First-principles data

r2SCAN+U predicts that Hf1 O6 Ra2 W1 [I4/mmm] has a theoretical least direct gap of 0.97 eV.

HSE06 gives Rb2TlAlH6 [Fm-3m] a theoretical least direct gap of 2.69 eV.

HSE06 predicts that As2 La1 Na1 Rb2 [Ibam] has a theoretical least direct gap of 1.64 eV.

PBE predicts that CuBr2Cl4 [P-1] has a theoretical least direct gap of 0.52 eV.

HSE06 predicts that Cl2 H1 Sc1 [P63/mmc] has a theoretical least direct gap of 4.19 eV.

HSE06 gives delafossite AgLuO2 [R-3m] a theoretical least direct gap of 4.38 eV.

HSE06 gives I5 K2 Pt1 [P4/m] a theoretical least direct gap of 0.64 eV.

r2SCANh gives Sb2 Se3 [P-3m1] a theoretical least direct gap of 0.77 eV, a theoretical band gap with spin-orbit coupling of 0.65 eV, a density of 5.59 g/cm³ and an energy above competing phases of 40 meV/atom. In the lab, Sb2 Se3 (Pnma) shows a smallest direct gap of 1.22 eV and a density of 5.81 g/cm³ (300 K). In the lab, Sb2 Se3 (phase not stated) shows a band gap of 1.18 eV (direct).

HSE06 gives beta1-K2ThF6 a theoretical least direct gap of 8.98 eV.

HSEsol predicts that Cs2 O3 Sn2 [Pnma] has a theoretical least direct gap of 3.41 eV, a theoretical band gap with spin-orbit coupling of 3.39 eV, a density of 4.87 g/cm³ and an energy above competing phases of -60 meV/atom. Experiment gives Cs2 O3 Sn2 (Pnma) a density of 4.84 g/cm³ (orthorhombic).

HSE06 gives Cs2Sn2S5 [C2/c] a theoretical least direct gap of 2.42 eV.

HSE06 predicts that As1 Ca2 I1 [R-3m] has a theoretical least direct gap of 2.56 eV.

PBE predicts that F6 Ni1 Si1 [R-3] has a theoretical least direct gap of 1.81 eV.

HSE06 predicts that Mn2 S4 Sn1 [Cmmm] has a theoretical least direct gap of 1.86 eV.

HSE06 predicts that LaCm3O6 [C2/m] has a theoretical least direct gap of 4.46 eV.

HSE06 predicts that Br1 Cl4 Rb2 Sb1 [C2] has a theoretical least direct gap of 2.18 eV.